Simulation summary

We ran r2SCAN on Ta3NbPt (Cm) and found that its average nearest-neighbor distance around Ta (CN = 14) is 3.015 Å and its average nearest-neighbor distance around Nb (CN = 14) is 3.015 Å.